Compound & Space group & System & Method & Remark & Substitution energy [eV] \\
\hline
Y$_{4}$As$_{3}$Te & Pmmm, no. 47 & iodine incorporated on the tellurium sublattice (ITe), sublattice concentration 1/4 & PET-OMAD-S (machine-learned potential) & - & 0.87 \\
La6Sb2AsTe3 & P-1 & Y substituting for La (next to 2 As, 1 Sb and 3 Te), 1 in 18 & r²SCAN & - & 0.52 \\
Cu$_{6}$ZnO$_{8}$ & Fm-3m, no. 225 & manganese incorporated on the zinc sublattice (MnZn), sublattice concentration 1/4 & N12 & doubtful: it includes the strain energy of another functional's geometry & -0.85 \\
spinel nickel germanate & - & cobalt incorporated on the germanium sublattice (CoGe), sublattice concentration 1/8 & r²SCAN & doubtful: the run may have ended in a false, metastable or unconverged electronic or spin state & 3.18 \\